First-principles data

Q: What does r2SCAN meta-GGA give for the (001) surface plane of TiCu2Li2S4 (I-42m, no. 121) (22.5 Å film)?
A: The mean distance to the nearest neighbour is 2.296 Å, the distance between the film's outermost nuclei is 21.02 Å and the shortest distance between two atoms is 2.208 Å.

Q: What does PET-OMat-S (machine-learned potential) give for Ti2CoSi2 (P4/mbm, no. 127)?
A: The elastic constant C44 is 128.7 GPa, the Poisson's ratio (Hill average) is 0.239, the longitudinal speed of sound in a polycrystal is 7.715 km/s, the transverse speed of sound in a polycrystal is 4.521 km/s and the elastic Debye temperature is 621.5 K.

Q: What does r2SCAN+SOC give for a neutral H interstitial in Zr6ZnSb2 (P31m) (27-atom cell)?
A: The density of states within about 0.4 eV of the Fermi level is 0.556 states/eV per atom.

Task: estimate the HSE03 result for the (110) surface plane of Zn4PtLa5 (P4/mmm, no. 123) (10.4 Å film).
Answer: density of states within about 0.2 eV of the Fermi level 0.709 states/eV per atom

Task: estimate the DFT (PBEsol) result for CoFeCrYC (Pmmm, no. 47).
Answer: density of states within about 0.4 eV of the Fermi level 1.001 states/eV per atom, spin polarisation near the Fermi level -8.92 %, largest spin moment on one atom 1.346 μB and energy of mixing from YFe2CoC and YCr2CoC in the P4/mmm structure 2.805 meV/atom

Task: estimate the r2SCAN meta-GGA result for the (010) surface plane of Ni6PdCo3 (P2_1/m, no. 11) (7.0 Å film).
Answer: surface energy 2.36 J/m²

Task: estimate the MS2 result for the (11-20) surface plane of SnPbTe2 (R3m, no. 160) (4.4 Å film).
Answer: ionization potential 4.91 eV

Q: What does DFT-LDA give for Ir substituting for Si in FeSi (Pm-3m) (1 in 16)?
A: The density of states within about 0.4 eV of the Fermi level is 0.627 states/eV per atom.